Computed values

formula; symmetry; method; intrinsic σ/τ at 900 K [×10¹⁸ per Ω m s]
chalcopyrite CuGaSe2; I-42d; HSE06 + spin-orbit coupling; 0.0015
Sr₃In₂P₄; Pnnm; HSE06 + spin-orbit coupling; 0.0012